Simulation summary

| Compound | Symmetry | System | Functional | Remark | Total magnetic moment per atom [μ_B/atom] | experiment |
|---|---|---|---|---|---|---|
| FeSi-type MnSi | - | +1% (001) biaxial strain | revTPSS | - | 0.50 | unstrained MnSi (B20, P213): saturation moment per atom = 0.2 μB (spontaneous moment per Mn; helimagnetic in zero field) |
| hexagonal Co2Pd2SiGe | P-6m2 | - | LDA | not the ground state | 0.08 | - |
| tetragonal GdFe4Al8 | I4/mmm | -2.4% (001) biaxial strain | PBEsol | - | 0.90 | - |
| Co2RuNi | P-6m2 | - | RPBE | not the ground state | 0.94 | - |
| rhombohedral PbFe2TiO6 | R3 | constrained to the PbFe2SnO6 lattice | PBEsol | - | 0.00 | - |
| TiMn2NbO8 | Cmmm | - | PBEsol | not the ground state | 0.51 | - |
| tetragonal TaCoAl2 | I4/mmm | - | PBE | not the ground state | 0.12 | - |
| MnBi | P63/mmc | - | LDA | - | 1.62 | saturation moment per atom = 1.9 μB (NiAs type) |